Calculated properties

Within transition-state theory on HSE06-D3(BJ)//r2SCAN+rVV10, the reaction [C7H5O2]* + HfCl4 → Cl* + [C7H5O2]HfCl3* at a full inhibitor layer of benzoic acid (bound by PhCOOH + OH* → C7H5O2* + H2O; 5.0 per nm²), less one molecule per cell, on amorphous HfO2 with 6.7×10¹⁴ OH/cm² (cell footprint 1.19 nm², gas pressure set to 10 Pa) (remark: not checked against measurements; an unconfirmed saddle; one patch of a glass that a learned potential made; with estimated vibrations) is found to have a log10 of the rate constant from the adsorbed state in s⁻¹ at 250 °C of 6.6.